First-principles data

splitting of CH3N(CH3)CHC* into N(CH3)2* + CHC* on the mixed aluminum/nickel-terminated NiAl(110) surface
functional: RPBE//rev-vdW-DF2
remark: not checked against measurements
reaction energy E_rxn, non-interacting separate adsorbates: 0.60 eV

Ta(NH2)F2*-to-Ta(HF)(NH)F* step on an ε-TaN(10-11) slab terminated by N atoms
functional: RPBE//rev-vdW-DF2
remark: this method puts whole depositions too far uphill
reaction energy E_rxn, non-interacting separate adsorbates: 1.60 eV

SiClN(CH3)2* dissociation to SiN(CH3)2* + Cl* on Si-terminated PtSi(011) (cell axes ordered b < a < c)
functional: RPBE//rev-vdW-DF2
remark: not checked against measurements
reaction energy E_rxn, non-interacting separate adsorbates: -0.15 eV

Al(CH3CH(CH2)CH3)2Br → Al(CH3CH(CH2)CH3)Br + CH3CH(CH2)CH3 (all species adsorbed, Al3Ti(110), Al termination)
functional: rev-vdW-DF2
remark: this method puts whole depositions too far uphill
reaction energy E_rxn, non-interacting separate adsorbates: -0.28 eV

SiIN(C(CH3)(NCH3))(CH3)* → Me-amd* + SiI* on Ni-terminated δ-Ni2Si(100) (b < a < c), Me-amd: N,N'-dimethylacetamidinate
functional: r2SCAN+rVV10//rev-vdW-DF2
remark: not checked against measurements; an adsorbate has partly split; a bond is so stretched that an adsorbate may be little more than its pieces
reaction energy E_rxn, non-interacting separate adsorbates: 0.13 eV

amorphous HfO2 with 6.7 OH per nm², reaction O-H* + HfI4 → O-HfI3* + HI at a full inhibitor layer of bis(dimethylamino)dimethylsilane (bound by SiMe2(NMe2)2 + H* → SiC4H12N* + C2H7N; 1.7 per nm²), 1.19 nm² cell
functional: HSE06-D3(BJ)//r2SCAN+rVV10
remark: not checked against measurements; includes a rearrangement of the surface; one patch of a glass that a learned potential made; other bonds change too
reaction energy between isolated reactants and isolated products: -2.78 eV

surface reaction CH2NC(CH3)NC(ads) + O(ads) → CHNC(CH3)NC(ads) + OH(ads) on Ni(111)
functional: RPBE//rev-vdW-DF2
remark: not checked against measurements
reaction energy E_rxn, non-interacting separate adsorbates: 0.12 eV

elementary step CH3NCH2* → CH3NCH* + H* at the Al/Sc-terminated (111) surface of Al3Sc
functional: optB88-vdW//rev-vdW-DF2
remark: not checked against measurements
reaction energy E_rxn, non-interacting separate adsorbates: 0.07 eV

reaction AlH(acac)* → Al(acac)* + H* on Al-terminated θ-CuAl2(001), acac: acetylacetonate
functional: optB88-vdW//rev-vdW-DF2
remark: this method puts whole depositions too far uphill; the surface itself rearranges
reaction energy E_rxn, non-interacting separate adsorbates: 0.68 eV

otherwise bare Ge(001)-(2×1), reaction BCl2* → BCl* + Cl* (decomposition of an adsorbed fragment; the group's Cl moves to a surface Ge atom that is two bonds from its site, and its B atom bonds to a surface Ge atom that is two bonds from its site) at the two atoms of one dimer (Ge-BCl2 and Ge-Cl), 2.56 nm² cell
functional: rev-vdW-DF2//r2SCAN+rVV10
remark: not checked against measurements
energy of the products relative to the reactants: 0.61 eV
best-site reaction energy to the product, among the sites sampled: 0.42 eV

BSG dielectric containing four boron atoms per 15 silicon atoms (represented by Si30B8O72), reaction B-O + NH3 → B-NH2 + H-O of one molecule with one B-O bond, at one 1.36 Å bond picked as typical, with the attacked B bonded to 3 O, and the leaving O to 1 B and 1 Si at an angle of 143° to the bond
functional: r2SCAN on r2SCAN+rVV10 geometries
remark: the same calculation in r2SCAN+rVV10 missed its lab check on reaction energies; the glass is a bond-switching model
net reaction energy E_rxn (reference: molecule in vacuum and empty glass matrix, negative values favorable): 0.43 eV

the reaction CH2NH* → CHNH* + H* on Mo/N-terminated β-Mo2N(001)
functional: rev-vdW-DF2
remark: not checked against measurements
reaction energy E_rxn, non-interacting separate adsorbates: -0.03 eV

reaction Ru(acac)(CO)2* → Ru(acac)(CO)* + CO* on Ru(10-11), acac: acetylacetonate
functional: rev-vdW-DF2
remark: this method puts whole depositions too far uphill
reaction energy E_rxn, non-interacting separate adsorbates: -0.48 eV

bare W(110) surface, reaction C4H7O* + H2O → butanal + OH* at a full inhibitor layer of butanal (bound by butanal → C4H7O* + ½ H2; 4.0 per nm²), 1.48 nm² cell
functional: optB88-vdW//r2SCAN+rVV10
remark: r2SCAN+rVV10 missed its lab check on layers' densities and losses; other bonds change too
reaction energy between isolated reactants and isolated products: 0.92 eV
desorption energy of the gaseous by-product: 1.27 eV

reaction MoF* + H* → Mo* + HF* on Si-terminated Mo5Si3(110)
functional: RPBE//rev-vdW-DF2
remark: this method puts whole depositions too far uphill
reaction energy E_rxn, non-interacting separate adsorbates: 2.21 eV

uncovered monoclinic ZrO2 (-111), etch step *OH + *OH → *O + H2O(g) (H2O forming from OH and a neighbouring OH; once the site has reacted with 2 HBr), 1.33 nm² cell
functional: r2SCAN+rVV10
remark: not checked against measurements; other bonds change too; the initial surface may have a lower form
ΔE to separated products, best site found: 1.37 eV

Si(100)-(2×1):H with one H per dimer atom, reaction Si-H* + Ru(chd)(CO)3 → Si-Ru(CO)3(chd·H)* (Ru(chd)(CO)3 = tricarbonyl(1,3-cyclohexadiene)ruthenium), 1.18 nm² cell
functional: ωB97M-V//r2SCAN+rVV10
remark: not checked against measurements
reaction energy from the separated reactants to the adsorbed products: -0.29 eV

reaction CH3C(CH)CH3(a) → CH3C(C)CH3(a) + H(a) on Al-terminated γ-TiAl(110)
functional: optB88-vdW//rev-vdW-DF2
remark: not checked against measurements
reaction energy E_rxn, non-interacting separate adsorbates: -0.50 eV

Si40O40N18C10H14 model of amorphous SiOCN with 11 at.% hydrogen, reaction Si-O + H2 → Si-H + H-O of one molecule with one Si-O bond, at one 1.67 Å bond picked for a low transition state, with the attacked Si bonded to 3 O and 1 C, and the leaving O to 2 Si at an angle of 158° to the bond
functional: PBE0-D3(BJ) on r2SCAN+rVV10 geometries
remark: the same calculation in r2SCAN+rVV10 missed its lab check on reaction energies; the glass is a bond-switching model
net reaction energy E_rxn (reference: molecule in vacuum and empty glass matrix, negative values favorable): 0.73 eV

elementary step BH2Cl* + * → BH2* + Cl* on Rh(111)
functional: RPBE//rev-vdW-DF2
remark: not checked against measurements
reaction energy E_rxn, non-interacting separate adsorbates: -0.26 eV

amorphous-phase Y2O3, reaction Y-O + HF → Y-F + H-O of one molecule with one Y-O bond, at one 2.32 Å bond picked for a low transition state, with the attacked Y bonded to 6 O, and the leaving O to 3 Y at angles of 96° and 131° to the bond
functional: r2SCAN on r2SCAN+rVV10 geometries
remark: the same calculation in r2SCAN+rVV10 missed its lab check on reaction energies; a learned potential made the glass; other bonds change too; the search is unsure in glasses with a metal; the molecule falls apart with no barrier
net reaction energy E_rxn (reference: molecule in vacuum and empty glass matrix, negative values favorable): -1.96 eV

the reaction Nb(CH3)3Cl2* + H* → Nb(CH3)3Cl* + HCl* on Si-terminated NbSi2(10-12)
functional: r2SCAN+rVV10//rev-vdW-DF2
remark: this method puts whole depositions too far uphill
reaction energy E_rxn, non-interacting separate adsorbates: 1.06 eV

amorphous hydrogenated silicon carbonitride (a-SiCN:H) containing 39 at.% hydrogen (Si36N22C28H54 model), reaction Si-C + HF → Si-F + H-C of one molecule with one Si-C bond, at one 1.89 Å bond picked as typical, with the attacked Si bonded to 3 N and 1 C, and the leaving C to 2 H and 2 Si at angles of 107°, 110° and 115° to the bond
functional: r2SCAN on r2SCAN+rVV10 geometries
remark: the same calculation in r2SCAN+rVV10 missed its lab check on reaction energies; the glass is a bond-switching model
net reaction energy E_rxn (reference: molecule in vacuum and empty glass matrix, negative values favorable): -0.41 eV

a-SiO2 with a surface OH coverage of 4.1 per nm², reaction O-H* + Ru(tmm)(CO)3 → O-Ru(CO)3(tmm·H)* (Ru(tmm)(CO)3 = tricarbonyl(trimethylenemethane)ruthenium) at a full inhibitor layer of (dimethylamino)trimethylsilane (bound by SiMe3(NMe2) + H* → SiC3H9* + C2H7N; 2.8 per nm²), 1.45 nm² cell
functional: rev-vdW-DF2//r2SCAN+rVV10
remark: not checked against measurements; one patch of a glass that a learned potential made; the slab has a lower form
reaction energy from the separated reactants to the adsorbed products: 1.86 eV

amorphous-phase LaAlO3, reaction La-O + H2O → La-OH + H-O of one molecule with one La-O bond, at one 2.5 Å bond picked for a low transition state, with the attacked La bonded to 6 O, and the leaving O to 1 Al and 3 La at angles of 91°, 111° and 141° to the bond
functional: r2SCAN+rVV10
remark: this method missed its lab check on reaction energies; a learned potential made the glass; other bonds change too; the search is unsure in glasses with a metal; the attacked bond doesn't fully break
net reaction energy E_rxn (reference: molecule in vacuum and empty glass matrix, negative values favorable): -1.39 eV

RuO3(OH)(a) → RuO4(a) + H(a) on the (110) face of CsCl-prototype RuSi terminated by both Ru and Si
functional: rev-vdW-DF2
remark: this method puts whole depositions too far uphill
reaction energy E_rxn, non-interacting separate adsorbates: 0.45 eV

organosilicate glass (SiCOH) with two methyl groups to three Si (modelled as Si27C18O45H54), reaction Si-O + H2S → Si-SH + H-O of one molecule with one Si-O bond, at one 1.62 Å bond picked as typical, with the attacked Si bonded to 4 O, and the leaving O to 2 Si at an angle of 139° to the bond
functional: r2SCAN on r2SCAN+rVV10 geometries
remark: the same calculation in r2SCAN+rVV10 missed its lab check on reaction energies; the glass is a bond-switching model
net reaction energy E_rxn (reference: molecule in vacuum and empty glass matrix, negative values favorable): 1.00 eV

elementary step CH3CH(CH3)NCH2* → CH3CH(CH3)NCH* + H* at the Al/Co-terminated (110) surface of CoAl
functional: optB88-vdW//rev-vdW-DF2
remark: not checked against measurements
reaction energy E_rxn, non-interacting separate adsorbates: -0.55 eV

Rh(CH2CHCH2)(CH2CHCH)* → Rh(CH2CHCH2)* + CH2CHCH* over the Si-terminated (011) facet of RhSi (MnP-type structure, b < a < c)
functional: optB88-vdW//rev-vdW-DF2
remark: this method puts whole depositions too far uphill
reaction energy E_rxn, non-interacting separate adsorbates: -0.27 eV

transfer of SiI from adsorbed cyclo[CH(SiI)CHCHCHCH] to the Si-terminated TiSi(210) surface (axes b < c < a) to leave adsorbed cyclopentadienyl
functional: rev-vdW-DF2
remark: not checked against measurements
reaction energy E_rxn, non-interacting separate adsorbates: -0.26 eV

surface decomposition of CH2C(C)N* to CH2CC* + N* on the Al termination of Al3Ta(110)
functional: r2SCAN+rVV10//rev-vdW-DF2
remark: not checked against measurements
reaction energy E_rxn, non-interacting separate adsorbates: 0.41 eV

borophosphosilicate glass (Si28B6P4O75, B:P:Si = 3:2:14), reaction P-O + HF → P-F + H-O of one molecule with one P-O bond, at one 1.57 Å bond picked as typical, with the attacked P bonded to 4 O, and the leaving O to 1 P and 1 Si at an angle of 134° to the bond
functional: r2SCAN+rVV10
remark: this method missed its lab check on reaction energies; the glass is a bond-switching model
net reaction energy E_rxn (reference: molecule in vacuum and empty glass matrix, negative values favorable): -0.26 eV